FePd$_6$Sn (space group P4/mmm, #123)
functional: r²SCAN
volume per atom: 15 Å³ per atom